Computed values

SnGeBi4Te8 (space group Cm)
functional: HSE06@PBE
computed band gap: 0.27 eV